DFT results

Crystal  Space group  Functional  net spin moment [Bohr magnetons per atom]
YPdGe  No. 62  r2SCAN  0.00